Computed values

| Formula | Space group | System | Theory | Remark | Result | measured |
|---|---|---|---|---|---|---|
| LuAsO4 | I41/amd | at 6 GPa | r²SCAN | doubtful: two programs disagree under PBEsol | a-axis length 6.857 Å; unit-cell edge length c 6.187 Å; average nearest-neighbor distance ⟨d_NN⟩ 1.765 Å; mean distance d_avg of the 4 nearest atoms from the As site 1.676 Å | LuAsO4 (zircon, I41/amd) at ambient pressure: a = 6.952, c = 6.23 Å |
| ZnLiSeCl | R3m, no. 160 | - | PBEsol | without LO-TO splitting | ω_max(Γ) 334 cm^-1 | - |